Calculated properties

With r2SCAN, we obtain for interstitial Co in rhombohedral BaO3Ti (remark: a lower state may be missing; this charge state isn't settled) a μ_Co in the PAW sphere at defect charge state q = +4 of 1.93 μB, a μ_Co in the PAW sphere at defect charge state q = +3 of 1.57 μB and a μ_Co in the PAW sphere at defect charge state q = +2 of 0.96 μB.